Computed values

Random vacancies on the Ti sublattice of titanium aluminide in P4/mmm (6% of Ti sites, equivalent to 2.9 per 100 total lattice sites) was studied in LDA on PBEsol geometries, where its density of states at the Fermi level equals 0.93 states/(eV atom).

Within GGA-PBEsol, an isolated [10-10] wire in vacuum, 0.56 nm in diameter, of cobalt in P6_3/mmc (periodic cell containing 10 atoms) (remark: a lower magnetic state may have been missed) is found to have a density of states at the Fermi level of 1.26 states/(eV atom).

Within LDA on PBEsol geometries, randomly placed Co vacancies in CoAl in Pm-3m (6.1 per 100 lattice sites, or 12% of the Co sites) is found to have a density of states at the Fermi level of 0.36 states/(eV atom).

Random vacancies on the Ta sublattice of tantalum mononitride in P-6m2 (12% of Ta sites, equivalent to 5.9 per 100 total lattice sites) was studied in r²SCAN on PBEsol geometries, where its density of states at the Fermi level equals 0.17 states/(eV atom).

Site-exchange disorder in niobium trialuminide in I4/mmm (DO22 structure, LRO = 0.00, vs. 1 when fully ordered and 0 for random site occupancy) was studied in LDA on PBEsol geometries (remark: a cell changed shape, which a film might not allow), where its density of states at the Fermi level equals 0.52 states/(eV atom) and its energy per atom relative to the perfect crystal equals 0.290 eV/atom.

An isolated [110] wire in vacuum, 0.82 nm in diameter, of molybdenum disilicide in I4/mmm (Mo6Si12 per period, 18 atoms in total) was studied in r²SCAN (remark: magnetic here, unlike the bulk, perhaps spuriously; functionals differ widely on its moments; its moments gain little, and may vanish with more k-points), where its density of states at the Fermi level equals 0.461 states/(eV atom).

H atoms randomly occupying interstitial sites in titanium in P6_3/mmc (concentration of 6.2 per 100 host sites) was studied in r²SCAN on PBEsol geometries, where its density of states at the Fermi level equals 0.93 states/(eV atom).

Within r²SCAN, a free-standing 0.46 nm thick (111) film of Al in Fm-3m (2 atomic layers) is found to have a density of states at the Fermi level of 0.485 states/(eV atom).